{"formula": "the reaction HCOOH* → HCO* + OH* on Ir(211) precovered with 9.1 CO per nm²", "case": "1.09 nm² cell", "xc": "harmonic transition-state theory on RPBE//rev-vdW-DF2", "log10 of the reverse rate constant in s⁻¹ at 300 °C, per site at unit coverages": 7.3, "log10 of the reactive uptake coefficient at 300 °C, excluding site blocking by the layer": -22.3}
{"formula": "RuO3* dissociation to RuO2* + O* on Si/Ru(0001) with 15.7 Si atoms/nm²", "case": "supercell area of 1.02 nm²", "xc": "harmonic transition-state theory on r²SCAN+rVV10//rev-vdW-DF2", "remark": "the same calculation in rev-vdW-DF2 missed its lab check on clean surfaces' barriers; the barrier may be far too high, as the path may not begin at the reactant's lowest pose; the layer is metastable; only an estimate, as no saddle converged", "log10 of the reverse rate constant in s⁻¹ at 300 °C, per site at unit coverages": -1.9}